Simulation summary

| formula | symmetry | functional | remark | calculated band gap on the k-point mesh, which may exceed the true gap (0 if below 0.1 eV) [eV] |
|---|---|---|---|---|
| MgTb2Mn2 intermetallic | P4/mbm, tetragonal | PBE | 4f levels left out | 0.00 |
| sodium iron manganese oxide (NaFeMnO4) | Imma, orthorhombic | PBE+U | - | 1.02 |
| erbium samarium manganese arsenide (ErSmMn12As7) | P-6, hexagonal | PBE | 4f levels left out | 0.00 |
| copper manganese fluoride (Cu4MnF7) | F-43m, cubic | PBE+U | - | 0.00 |
| NaLiMn3O7 | Fmmm | r2SCAN | - | 1.30 |
| nickel iron aluminum oxide (NiFeAlO4) | Imma, orthorhombic | r2SCAN | - | 0.50 |
| gadolinium silver silicide (Gd3Ag4Si6) | I4/mmm, tetragonal | PBE+U | - | 0.00 |
| Y10MnCd3 | P63/mmc | PBE | - | 0.00 |
| cadmium nickel tin oxide (CdNi3Sn4O12) | Im-3, cubic | PBE+U | - | 0.99 |
| CrSrGe2O7 | Cmcm, orthorhombic | PBE+U | - | 0.53 |
| cadmium manganese iron oxide (CdMnFe4O8) | F-43m, cubic | r2SCAN | - | 0.66 |
| calcium cadmium vanadium oxide (CaCd2V2O7) | Cmc21, orthorhombic | PBE+U | - | 1.31 |
| Nd2Co12As3P4 | P-6 | PBE | 4f levels left out | 0.00 |
| Sm2Co15Ga2 intermetallic | R-3m, rhombohedral | PBE | 4f levels left out | 0.00 |
| Zr3Ni20B6 | Fm-3m | PBE | - | 0.00 |
| TbFe6Sn6 intermetallic | Cmcm, orthorhombic | PBE | 4f levels left out | 0.00 |
| calcium indium nickel oxide (Ca3InNiO6) | R-3c, rhombohedral | PBE+U | - | 0.00 |
| erbium iron rhodium germanide (ErFe2RhGe2) | Cmmm, orthorhombic | PBE | 4f levels left out | 0.00 |
| KGeVO4 | Pna21 | PBE+U | - | 2.10 |